| crystal | case | theory | result |
|---|---|---|---|
| product complex for HN(CH3)2 + Si(OCH3)(OSiH3)3 → Si(OH)(OSiH3)3 + N(CH3)3 in the gas phase | singlet; second reactant: a molecular model of a methoxy group; surface modeled: silica | ωB97X-D3(BJ) | r(C–N) for the bond made in the reaction 1.46 Å; Mayer bond order of the new C–N bond made by the reaction 0.98 |
| gaseous CN⁺ | triplet, cation of: cyano radical | ωB97X-D3(BJ) | C–N separation 1.228 Å |
| gaseous NCO⁺ | triplet, cation of: the neutral radical of the isocyanato ligand | ωB97X-D3(BJ) | C–N separation 1.336 Å; C–O separation 1.124 Å; N–C–O valence angle 180 ° |
| transition state (TS) of C6H5NH2(g) + Si(OCH3)(OSiH3)3(g) → Si(OH)(OSiH3)3(g) + C6H5NHCH3(g) | singlet path; second reactant: a molecular model of a methoxy group; surface modeled: silica | ωB97X-D3(BJ) | C-N distance (forming bond) 2.17 Å; C–N Mayer bond order (forming bond) 0.38 |